{"formula": "C1 N4 Ti5", "sg": "Immm", "case": "(010) face, top layer C1 N4 Ti5, then C1 N4 Ti5", "xc": "r2SCAN", "surface energy σ [J/m²]": 1.55}
{"formula": "zinc aluminate spinel", "case": "aluminum interstitial (Al_{i})", "xc": "r²SCAN with HSE06 band edges", "(+/0) thermodynamic transition level above the valence band edge [eV]": 5.92, "(+/0) thermodynamic transition level below the conduction band edge [eV]": 0.07}
{"formula": "zinc monoselenide", "case": "Si_{i} migration, 2+ charge state", "xc": "RPA+ on r²SCAN's orbitals", "remark": "this method missed its lab check", "3D migration barrier [eV]": 0.58}
{"formula": "Cu3 Pd2 Sr1", "sg": "P6/mmm", "case": "(0001) face, top layer 3 Cu, then SrPd2", "xc": "r2SCAN", "workfunction [eV]": 4.45}